InSn in I41/amd, (110) surface, 8.6 Å film | PBEsol | surface formation energy 0.52 J m-2
Sc<sub>5</sub>SbSe<sub>4</sub> in Immm, #71 | HSE06 | DOS near E<sub>F</sub> (about ±0.2 eV) 0.460 states/eV per atom